{"compound": "amorphous InGaZnO4", "system": "Zn atom (neighbours O at 1.92, 2.03 and 2.18 Å; H at 1.67 Å; nearest metal Zn at 3.07 Å; 1.67 Å from the defect) at interstitial H (charge -1; as H on metal; nearest metals Zn at 1.7 Å, Zn at 1.7 Å, In at 2.6 Å, Ga at 3.3 Å and Zn at 3.3 Å)", "method": "HSE06 ΔSCF on r2SCAN geometries", "remark": "not checked against measurements; a learned potential made the glass; usually not the lowest form at this charge; without the cell's charged background, about 0.2 eV higher per unit of positive charge", "core-level Zn 2p binding-energy shift (relative to its element's mean in the defect-free film) [eV]": 0.07}